We ran r2SCAN+rVV10 on B2 Cs1 In1 N2 in #187 and found that its cell volume per atom is 22.6 Å3/atom.
When LiMn3Sb2 in P4/nmm is calculated with r²SCAN, the compression modulus is 44 GPa.
When Cl1 Cu1 S4 Zn4 in #198 is calculated with r2SCAN+rVV10, the net magnetization is 0.00 Bohr magnetons per atom.
We ran r2SCAN+rVV10 on the (10-11) Bi2 K6 O1 surface in #148 and found that its E_surf is 0.30 J m-2.